Calculated properties

According to r2SCAN ΔSCF on r2SCAN+rVV10 geometries, a surface Ti atom (bonded to 5 O, and to Cl of the adsorbate; 1.6 Å below the adsorbate-free surface's top heavy atom; one of 2 alike) beside intact adsorbed SiCl4 on hydroxylated anatase TiO₂(001) slab with 4.7 terminally bound OH per nm² of surface (at a coverage of 0.78/nm²) (remark: its lab check passed, but had no case like this; the real surface's full reconstruction is left out; less sure for a transition metal in a compound) has a core-level Ti 2p3/2 binding-energy shift (relative to the substrate's own line) of -0.06 eV, an initial-state part of the Ti 2p3/2 shift (relative to the substrate's own line) of -0.11 eV and a final-state (screening) part of the Ti 2p3/2 shift (relative to the substrate's own line) of 0.05 eV.
At the RPBE ΔSCF on r2SCAN+rVV10 geometries level, a surface Ti atom (bonded to 5 N, and to Si of the adsorbate; 0.1 Å below the adsorbate-free surface's top heavy atom) beside reacted SiI4 (split into I3Si (on Ti) and I (on Ti)) on bare TiN(100) (coverage 0.86 per nm²) (remark: its lab check passed, but had no case like this; other products may be lower) shows a core-level Ti 2p3/2 binding-energy shift (relative to the substrate's own line) of -0.03 eV.
According to RPBE ΔSCF on r2SCAN+rVV10 geometries, a surface Ti atom (bonded to H and 8 Si; 0.1 Å below the adsorbate-free surface's top heavy atom) beside reacted AlHMe2 (split into C2H6Al (on Si and Ti) and H (on Si and Ti)) on pristine C54 TiSi₂(001) (at a coverage of 0.64/nm²) (remark: its lab check passed, but had no case like this; the thin slab distorts; the surface is metastable, as it has a lower form; other products may be lower) has a core-level Ti 2p3/2 binding-energy shift (relative to the substrate's own line) of 0.32 eV.